isolated neutral Zr–Au atom pair, most stable electronic state found, E = 0 for the dissociated atoms / scalar-relativistic Hartree-Fock (remark: not checked against measurements) / interaction energy (1.4 Å apart): 43.21 eV / interaction energy (1.5 Å apart): 28.36 eV / interaction energy (1.6 Å apart): 18.75 eV / interaction energy (1.8 Å apart): 8.145 eV / interaction energy (2 Å apart): 3.017 eV / interaction energy (2.2 Å apart): 0.404 eV
isolated neutral As–Nb atom pair, most stable electronic state found, E = 0 for the dissociated atoms / scalar-relativistic MP2 (remark: not checked against measurements) / interaction energy (0.9 Å apart): 244.5 eV / interaction energy (1 Å apart): 158.1 eV / interaction energy (1.1 Å apart): 102.8 eV / interaction energy (1.2 Å apart): 66.82 eV / interaction energy (1.3 Å apart): 42.71 eV / interaction energy (1.4 Å apart): 26.68 eV
isolated neutral Hf–Ir atom pair, most stable electronic state found, E = 0 for the dissociated atoms / scalar-relativistic Hartree-Fock (remark: not checked against measurements) / interaction energy (0.45 Å apart): 7335.9 eV / interaction energy (0.5 Å apart): 5153.4 eV / interaction energy (0.6 Å apart): 2601.0 eV / interaction energy (0.7 Å apart): 1405.4 eV / interaction energy (0.8 Å apart): 795.0 eV / interaction energy (0.9 Å apart): 461.8 eV
an isolated pair of neutral Li and Y atoms, lowest electronic state found, relative to the separate atoms / scalar-relativistic MP2 (remark: not checked against measurements) / interaction energy (0.8 Å apart): 73.38 eV / interaction energy (0.9 Å apart): 49.34 eV / interaction energy (1 Å apart): 33.32 eV / interaction energy (1.1 Å apart): 22.52 eV / interaction energy (1.2 Å apart): 15.30 eV / interaction energy (1.8 Å apart): 2.226 eV
isolated neutral Rb–Ta atom pair, most stable electronic state found, E = 0 for the dissociated atoms / scalar-relativistic ωB97M-V (remark: not checked against measurements) / interaction energy (0.35 Å apart): 9177.4 eV / interaction energy (0.4 Å apart): 6283.0 eV / interaction energy (0.45 Å apart): 4434.4 eV / interaction energy (0.5 Å apart): 3172.7 eV / interaction energy (0.6 Å apart): 1660.3 eV / interaction energy (0.7 Å apart): 936.9 eV
isolated neutral Cl–Ar atom pair, most stable electronic state found, E = 0 for the dissociated atoms / scalar-relativistic LDA (remark: not checked against measurements) / interaction energy (1.6 Å apart): 7.912 eV / interaction energy (1.8 Å apart): 3.524 eV / interaction energy (2 Å apart): 1.332 eV / interaction energy (2.2 Å apart): 0.319 eV / interaction energy (2.4 Å apart): -0.088 eV / interaction energy (2.6 Å apart): -0.209 eV
an isolated pair of neutral Rb and Cs atoms, lowest electronic state found, relative to the separate atoms / scalar-relativistic r2SCAN (remark: not checked against measurements) / interaction energy (2.4 Å apart): 3.578 eV / interaction energy (2.6 Å apart): 2.046 eV / interaction energy (2.8 Å apart): 1.192 eV / interaction energy (3 Å apart): 0.690 eV / interaction energy (3.25 Å apart): 0.307 eV / interaction energy (3.5 Å apart): 0.061 eV
an isolated pair of neutral Tc and Ag atoms, lowest electronic state found, relative to the separate atoms / scalar-relativistic r2SCAN (remark: not checked against measurements; r2SCAN's free Tc atom has a configuration that isn't the lowest in CCSD(T)) / interaction energy (1.1 Å apart): 129.6 eV / interaction energy (1.2 Å apart): 83.37 eV / interaction energy (1.3 Å apart): 54.27 eV / interaction energy (1.4 Å apart): 35.52 eV / interaction energy (1.5 Å apart): 23.22 eV / interaction energy (1.6 Å apart): 14.90 eV
an isolated pair of neutral Rb and Bi atoms, lowest electronic state found, relative to the separate atoms / scalar-relativistic r2SCAN (remark: not checked against measurements; lacks spin-orbit coupling, which matters here) / interaction energy (1.8 Å apart): 15.25 eV / interaction energy (2 Å apart): 7.582 eV / interaction energy (2.2 Å apart): 3.803 eV / interaction energy (2.4 Å apart): 1.952 eV / interaction energy (2.6 Å apart): 0.534 eV / interaction energy (2.8 Å apart): -0.224 eV
isolated neutral Be–Tl atom pair, most stable electronic state found, E = 0 for the dissociated atoms / scalar-relativistic LDA (remark: not checked against measurements; lacks spin-orbit coupling, which matters here) / interaction energy (0.7 Å apart): 194.7 eV / interaction energy (0.8 Å apart): 119.7 eV / interaction energy (0.9 Å apart): 75.09 eV / interaction energy (1 Å apart): 48.25 eV / interaction energy (1.1 Å apart): 31.61 eV / interaction energy (1.2 Å apart): 20.94 eV
isolated neutral Ca–Hf atom pair, most stable electronic state found, E = 0 for the dissociated atoms / scalar-relativistic LDA (remark: not checked against measurements; lacks spin-orbit coupling, which matters here) / interaction energy (1 Å apart): 136.6 eV / interaction energy (1.1 Å apart): 88.36 eV / interaction energy (1.2 Å apart): 57.46 eV / interaction energy (1.3 Å apart): 37.66 eV / interaction energy (1.4 Å apart): 24.64 eV / interaction energy (1.5 Å apart): 16.01 eV
isolated neutral Ga–Rb atom pair, most stable electronic state found, E = 0 for the dissociated atoms / scalar-relativistic r2SCAN (remark: not checked against measurements) / interaction energy (0.6 Å apart): 1043.7 eV / interaction energy (0.7 Å apart): 578.3 eV / interaction energy (0.8 Å apart): 336.5 eV / interaction energy (0.9 Å apart): 207.9 eV / interaction energy (1 Å apart): 134.5 eV / interaction energy (1.1 Å apart): 89.60 eV
isolated neutral Mg–Co atom pair, most stable electronic state found, E = 0 for the dissociated atoms / scalar-relativistic CCSD(T) (remark: not checked against measurements) / interaction energy (1 Å apart): 53.10 eV / interaction energy (1.2 Å apart): 21.64 eV / interaction energy (1.3 Å apart): 14.57 eV / interaction energy (1.4 Å apart): 10.16 eV / interaction energy (1.6 Å apart): 5.002 eV / interaction energy (1.8 Å apart): 2.277 eV
isolated neutral Ge–Pb atom pair, most stable electronic state found, E = 0 for the dissociated atoms / scalar-relativistic PBE0 (remark: not checked against measurements; lacks spin-orbit coupling, which matters here) / interaction energy (1.1 Å apart): 136.1 eV / interaction energy (1.2 Å apart): 85.80 eV / interaction energy (1.3 Å apart): 54.52 eV / interaction energy (1.4 Å apart): 34.69 eV / interaction energy (1.5 Å apart): 21.89 eV / interaction energy (1.6 Å apart): 13.53 eV
an isolated pair of neutral Al and Re atoms, lowest electronic state found, relative to the separate atoms / scalar-relativistic Hartree-Fock (remark: not checked against measurements) / interaction energy (0.6 Å apart): 772.6 eV / interaction energy (0.7 Å apart): 456.6 eV / interaction energy (0.8 Å apart): 286.1 eV
isolated neutral Co–Sr atom pair, most stable electronic state found, E = 0 for the dissociated atoms / scalar-relativistic ωB97M-V (remark: not checked against measurements) / interaction energy (0.6 Å apart): 931.1 eV / interaction energy (0.7 Å apart): 535.1 eV / interaction energy (0.8 Å apart): 299.4 eV / interaction energy (0.9 Å apart): 173.0 eV / interaction energy (1 Å apart): 103.3 eV / interaction energy (1.1 Å apart): 63.03 eV
isolated neutral He–Hf atom pair, most stable electronic state found, E = 0 for the dissociated atoms / scalar-relativistic Hartree-Fock (remark: not checked against measurements; lacks spin-orbit coupling, which matters here) / interaction energy (0.6 Å apart): 139.8 eV / interaction energy (0.7 Å apart): 84.42 eV / interaction energy (0.8 Å apart): 53.63 eV / interaction energy (0.9 Å apart): 35.12 eV / interaction energy (1 Å apart): 23.25 eV / interaction energy (1.1 Å apart): 15.39 eV
isolated neutral H–Lu atom pair, most stable electronic state found, E = 0 for the dissociated atoms / scalar-relativistic CCSD(T) (remark: not checked against measurements) / interaction energy (0.7 Å apart): 40.49 eV / interaction energy (0.8 Å apart): 24.35 eV / interaction energy (0.9 Å apart): 14.78 eV / interaction energy (1 Å apart): 8.760 eV / interaction energy (1.1 Å apart): 4.760 eV / interaction energy (1.2 Å apart): 2.002 eV
isolated neutral Y–Xe atom pair, most stable electronic state found, E = 0 for the dissociated atoms / scalar-relativistic PBE0 (remark: not checked against measurements) / interaction energy (2.4 Å apart): 2.349 eV / interaction energy (2.6 Å apart): 1.190 eV / interaction energy (2.8 Å apart): 0.620 eV / interaction energy (3 Å apart): 0.338 eV / interaction energy (3.25 Å apart): 0.169 eV / interaction energy (3.5 Å apart): 0.086 eV
isolated neutral Si–Ni atom pair, most stable electronic state found, E = 0 for the dissociated atoms / scalar-relativistic LDA (remark: not checked against measurements) / interaction energy (1.1 Å apart): 28.40 eV / interaction energy (1.2 Å apart): 16.17 eV / interaction energy (1.3 Å apart): 8.199 eV / interaction energy (1.4 Å apart): 3.026 eV / interaction energy (1.5 Å apart): -0.326 eV / interaction energy (1.6 Å apart): -2.456 eV
isolated neutral S–Ar atom pair, most stable electronic state found, E = 0 for the dissociated atoms / scalar-relativistic CCSD(T) (remark: not checked against measurements) / interaction energy (0.7 Å apart): 282.8 eV / interaction energy (0.8 Å apart): 192.6 eV / interaction energy (0.9 Å apart): 128.3 eV / interaction energy (1 Å apart): 82.53 eV / interaction energy (1.1 Å apart): 52.47 eV / interaction energy (1.2 Å apart): 33.33 eV
isolated neutral Cu–Ag atom pair, most stable electronic state found, E = 0 for the dissociated atoms / scalar-relativistic ωB97M-V (remark: not checked against measurements) / interaction energy (2.2 Å apart): -1.648 eV
isolated neutral S–Pb atom pair, most stable electronic state found, E = 0 for the dissociated atoms / scalar-relativistic ωB97M-V (remark: not checked against measurements; lacks spin-orbit coupling, which matters here) / interaction energy (1.6 Å apart): 8.711 eV / interaction energy (1.8 Å apart): 0.138 eV / interaction energy (2 Å apart): -3.437 eV / interaction energy (2.2 Å apart): -4.519 eV
isolated neutral K–Te atom pair, most stable electronic state found, E = 0 for the dissociated atoms / scalar-relativistic CCSD(T) (remark: not checked against measurements) / interaction energy (1.2 Å apart): 85.25 eV / interaction energy (1.3 Å apart): 58.38 eV / interaction energy (1.4 Å apart): 40.07 eV / interaction energy (1.5 Å apart): 27.73 eV / interaction energy (1.6 Å apart): 19.40 eV / interaction energy (1.8 Å apart): 9.560 eV